Formula, Space group, Case, Theory, Result
monoclinic Hf4S, No. 13, -, DFT (r2SCAN), average volume per atom 21 Å^3/atom
orthorhombic ordered Ba0.25Sr0.75S, No. 65, "neutral V_S (next to 2 Ba and 4 Sr), supercell of 48 atoms", PBEsol+D3, largest atomic spin magnetic moment 0.000 μ_B
tetragonal Pd7CuAs2, No. 139, -, optB88-vdW, mean density of states in a window of roughly ±0.2 eV centred on EF 0.467 states/eV per atom
hexagonal CeNiZn, No. 189, -, DFT-PBEsol, average volume per atom 17 Å^3/atom